Calculations on Ta (space group Im-3m) with PBEsol yield a cell parameter a of 3.281 Å, a density ρ of 17.02 g/cc, an average nearest-neighbor distance of 2.841 Å and a minimum distance from Ta to any other atom of 2.841 Å. In experiments on it, a = 3.306 Å (bcc, 293 K) and the density is 16.6 g/cm³ (cubic).
Calculations on a free-standing 2D crystal of tantalum(IV) telluride with LDA yield a cell parameter a of 3.598 Å, an average nearest-neighbor distance of 2.758 Å, a thickness excluding van der Waals radii of 3.629 Å, a shortest bond length from Ta to its first coordination sphere of 2.758 Å and a distance from tantalum to the furthest atom in its first coordination sphere of 2.758 Å.
Calculations on ordered BaZr0.5Ti0.5O3 (space group P4/mmm, no. 123) with PBEsol yield a cell parameter a of 5.747 Å, a cell parameter along the c axis of 4.100 Å, a density ρ of 6.251 g/cc and an average nearest-neighbor distance of 2.173 Å.
With PBEsol, we obtain for niobium monophosphide (space group I41md, no. 109) ((110) biaxial strain, ε = -1.5%) a cell parameter a of 3.304 Å, a cell parameter along the c axis of 11.13 Å, a density ρ of 6.773 g/cc, an average nearest-neighbor distance of 2.484 Å, a shortest bond length from P to its first coordination sphere of 2.484 Å and a distance from phosphorus to the furthest atom in its first coordination sphere of 2.531 Å. Experimentally, unstrained NbP (NbAs type, I41md) has a = 3.33, c = 11.38 Å. Experimentally, unstrained NbP (tetragonal, I41md) has a density of 6.5 g/cm³ (298 K).
With PBE+U, we obtain for SrFeCrF7 (space group C2/c) a cell parameter a of 9.367 Å, a cell parameter along the b axis of 9.417 Å, a cell parameter along the c axis of 7.400 Å and a cell angle beta (conventional cell) of 125.8 deg.
With PBEsol, we obtain for beta-tridymite silicon(IV) oxide ((0001) biaxial strain, ε = +1.2%) a cell parameter a of 5.322 Å, a cell parameter along the c axis of 8.508 Å, a density ρ of 1.912 g/cc, an average nearest-neighbor distance of 1.616 Å, a shortest bond length from Si to its first coordination sphere of 1.610 Å and a distance from silicon to the furthest atom in its first coordination sphere of 1.621 Å. Experimentally, unstrained SiO2 (high tridymite (hexagonal), P63/mmc) has a = 5.04, c = 8.25 Å (high-temperature form). Experimentally, unstrained SiO2 (high tridymite, P63/mmc) has a density of 2.2 g/cm³ (high-temperature form).
Calculations on C15 Pd2Ca (space group Fd-3m, no. 227) with PBE yield a cell parameter a of 7.741 Å, a density ρ of 7.245 g/cc and an average nearest-neighbor distance of 2.894 Å. In experiments on Pd2Ca (Fd-3m), a = 7.652 Å (C15).
Calculations on a free-standing 2D crystal of GeBiSbTe4 (uniaxial strain of +2% in the sheet plane, transverse to the shortest primitive vector) with PBE yield a cell parameter a of 4.307 Å, a cell parameter along the b axis of 7.655 Å, an average nearest-neighbor distance of 3.014 Å, a thickness excluding van der Waals radii of 10.91 Å, a shortest bond length from Te to its first coordination sphere of 2.984 Å and a distance from tellurium to the furthest atom in its first coordination sphere of 3.266 Å.
Calculations on CoNi3Si2 (space group P21/m) (+1.2% biaxial strain in the (001) plane) with PBEsol yield a cell parameter a of 5.007 Å, a cell parameter along the b axis of 3.695 Å, a cell parameter along the c axis of 6.929 Å, a density ρ of 7.543 g/cc, an average nearest-neighbor distance of 2.288 Å and a shortest bond length from Si to its first coordination sphere of 2.260 Å.
Calculations on ordered K0.5Li0.5TaO3 (space group C2, no. 5) with PBEsol yield a cell parameter a of 5.269 Å, a cell parameter along the b axis of 9.539 Å, a cell parameter along the c axis of 5.482 Å, a density ρ of 6.075 g/cc, an average nearest-neighbor distance of 2.039 Å and a cell angle beta (conventional cell) of 91.15 deg.
With r2SCAN, we obtain for MoW4CAs4 (space group P3m1, no. 156) ((11-20) biaxial strain, ε = -1.5%) a cell parameter a of 3.205 Å, a cell parameter along the c axis of 16.27 Å, a density ρ of 12.93 g/cc, an average nearest-neighbor distance of 2.434 Å, a shortest bond length from As to its first coordination sphere of 2.503 Å and a distance from arsenic to the furthest atom in its first coordination sphere of 2.543 Å.
Calculations on cesium cobalt fluoride (Cs2CoF4) (space group I4/mmm, no. 139) with PBE+U yield a cell parameter a of 4.331 Å and a cell parameter along the c axis of 14.81 Å.